reaction Ru(EtCp)(dmpd)* + O* → Ru(cyclo[C(CH2CH3)CCHCHCH])(dmpd)* + OH* on Ru(10-15), dmpd: 2,4-dimethylpentadienyl | harmonic transition-state theory on RPBE//rev-vdW-DF2 (remark: an adsorbate's ring lies on the surface, and has nearly left its metal; the barrier may be far too high, as the path may not begin at the reactant's lowest pose) | log10 of the site-normalized backward rate constant in s⁻¹ at unit coverages, 300 °C -9.3
β-Si3N4(10-10) with 4.5 NH2 and 4.5 NH per nm², surface N atom (bonded to 2 Si, and to O of the adsorbate; 2.5 Å below the adsorbate-free surface's top heavy atom) beside adsorbed atomic O, coverage 0.76 per nm² | r2SCAN on r2SCAN+rVV10 geometries (remark: at best metastable, as a reacted form is lower; a bond of the surface opens) | ground-state QTAIM charge of N -1.38 e | Bader charge on N in the core-hole state, including the charge of the hole -1.09 e